LuAP (LuAlO3) [No. 8], neutral lutetium vacancy defect (Vac_Lu) (7-fold site), 30-atom simulation cell, with respect to the elemental phases by MACE-MPA-0 (machine-learned potential) => E_f 11.5 eV